At the DFT (r2SCAN) level, LaInSiSn [Pmmm] (with the lattice vectors of LaInGaSn) shows a mean distance to the nearest neighbour of 3.233 Å and a mean distance from the Si site to its 12 nearest neighbours of 3.312 Å.
According to DFT (r2SCAN), Pt$_2$Nb [Fd-3m] (with the lattice vectors of NbCo$_2$) has a mean distance to the nearest neighbour of 2.495 Å and a mean distance from the Pt site to its 6 nearest neighbours of 2.360 Å.
According to DFT (r2SCAN), Ba2Ag5LaSe5S [Cm] (+1% biaxial strain in the (010) plane, other dimensions held) has a mean distance to the nearest neighbour of 2.752 Å, a shortest distance from Ba to its first shell of neighbours of 3.308 Å and a longest distance from Ba to its first shell of neighbours of 3.399 Å.
At the DFT (r2SCAN) level, Al$_3$CuP$_2$Se$_2$ [P-4m2] (+2% biaxial strain in (001), no Poisson relaxation) shows a mean distance to the nearest neighbour of 2.416 Å, a shortest distance from P to its first shell of neighbours of 2.400 Å and a longest distance from P to its first shell of neighbours of 2.408 Å.
According to hybrid DFT (HSE06), AuAgBaSe$_2$ [Cmme] (with the lattice vectors of BaAgAuS$_2$) has a mean distance to the nearest neighbour of 2.631 Å and a mean distance from the Se site to its first shell of neighbours of 2.409 Å.
According to DFT-PBEsol, Rh$_2$MgCaC$_2$ [Fmmm] (with the lattice vectors of CaMgRh$_2$N$_2$) has a mean distance to the nearest neighbour of 2.029 Å and a mean distance from the C site to its 2 nearest neighbours of 1.864 Å.
At the r2SCAN+rVV10 level, Sn$_2$HfSe$_6$ [C2/m] (with the lattice vectors of TiSn$_2$Se$_6$) shows a mean distance to the nearest neighbour of 2.676 Å and a mean distance from the Hf site to its 6 nearest neighbours of 2.675 Å.
At the DFT (r2SCAN) level, AlZnRhIr [F-43m] (-2.4% biaxial strain in (110), no Poisson relaxation) shows a mean distance to the nearest neighbour of 2.523 Å, a shortest distance from Al to its first shell of neighbours of 2.522 Å and a longest distance from Al to its first shell of neighbours of 2.570 Å.
At the DFT (r2SCAN) level, Au$_2$YSi$_2$ [I4/mmm] (with the lattice vectors of YCu$_2$Si$_2$) shows a mean distance to the nearest neighbour of 2.433 Å and a mean distance from the Au site to its 4 nearest neighbours of 2.429 Å.
According to DFT (r2SCAN), RhYLiSb [F-43m] (with the lattice vectors of LiScRhSb) has a mean distance to the nearest neighbour of 2.776 Å and a mean distance from the Y site to its 8 nearest neighbours of 2.776 Å.
According to DFT (r2SCAN), Al$_4$ScN$_5$ [I-4m2] (uniaxially strained by -2.25% along [100], zero transverse strain) has a mean distance to the nearest neighbour of 1.902 Å, a shortest distance from Sc to its first shell of neighbours of 2.053 Å and a longest distance from Sc to its first shell of neighbours of 2.058 Å.
According to DFT (r2SCAN), Mo$_2$VZr$_2$ [R-3m] (with the lattice vectors of Ti$_2$VMo$_2$) has a mean distance to the nearest neighbour of 2.651 Å and a mean distance from the Zr site to its 14 nearest neighbours of 2.902 Å.
According to DFT (r2SCAN), SrZn2P [I-4m2] (on the lattice of SrAu2P) has a mean distance to the nearest neighbour of 2.667 Å and a mean distance from the Zn site to its 2 nearest neighbours of 2.472 Å.
According to DFT-PBEsol, Al$_4$Sn$_3$InLa$_2$ [Amm2] (with the lattice vectors of La$_2$InGa$_3$Al$_4$) has a mean distance to the nearest neighbour of 2.721 Å and a mean distance from the Sn site to its 5 nearest neighbours of 2.649 Å.
According to DFT (r2SCAN), CuZr$_2$As$_4$ [P-4m2] (+1.5% biaxial strain in (001), no Poisson relaxation) has a mean distance to the nearest neighbour of 2.623 Å, a shortest distance from Cu to its first shell of neighbours of 2.409 Å and a longest distance from Cu to its first shell of neighbours of 2.409 Å.
At the DFT (r2SCAN) level, In$_2$Rb$_2$SiGe$_3$O$_{12}$ [P1] (with the lattice vectors of K$_2$In$_2$SiGe$_3$O$_{12}$) shows a mean distance to the nearest neighbour of 1.842 Å and a mean distance from the Rb site to its 8 nearest neighbours of 2.776 Å.
At the r2SCAN+rVV10 level, ReTiSeTe$_3$ [P3m1] (with the lattice vectors of TiZrSeTe$_3$) shows a mean distance to the nearest neighbour of 2.727 Å and a mean distance from the Re site to its 6 nearest neighbours of 2.671 Å.
At the hybrid DFT (HSE06) level, ZrBaO$_3$ [Imma] (remark: doubtful: two programs disagree under PBEsol) shows a mean distance to the nearest neighbour of 2.256 Å and a mean distance from the Ba site to its 5 nearest neighbours of 2.919 Å.
According to DFT-PBEsol, Sc3CuO6 [P-1] (on the lattice of Gd3CuO6) has a mean distance to the nearest neighbour of 2.003 Å and a mean distance from the Sc site to its first shell of neighbours of 2.304 Å.
According to DFT (r2SCAN), Zn$_5$Sr [P6/mmm] (with the lattice vectors of SrPt$_5$) has a mean distance to the nearest neighbour of 2.764 Å and a mean distance from the Zn site to its first shell of neighbours of 2.700 Å.
According to DFT (r2SCAN), SnV [R-3m] (with the lattice vectors of SiSn) has a mean distance to the nearest neighbour of 2.452 Å and a mean distance from the V site to its 4 nearest neighbours of 2.556 Å.
According to DFT (r2SCAN), PtTe2 [P-3m1] (+1.5% shear strain between [1-100] and [11-20]) has a mean distance to the nearest neighbour of 2.700 Å, a shortest distance from Pt to its first shell of neighbours of 2.700 Å and a longest distance from Pt to its first shell of neighbours of 2.713 Å.
According to DFT (r2SCAN), anti-K2NiF4-type Ca$_4$As$_2$O (with the lattice vectors of Ca$_4$P$_2$O) has a mean distance to the nearest neighbour of 2.524 Å and a mean distance from the As site to its 9 nearest neighbours of 3.110 Å.
According to hybrid DFT (HSE06), PdCsCl$_3$ [C2/m] (with the lattice vectors of CsPdBr$_3$) has a mean distance to the nearest neighbour of 2.578 Å and a mean distance from the Cl site to its first shell of neighbours of 2.310 Å.